DFT results

r2SCAN gives ThCr2Si2-type BaPd2As2 (001) [I4/mmm] (slab: large) a ΔE_ads(CO) at the r²SCAN level of -0.62 eV.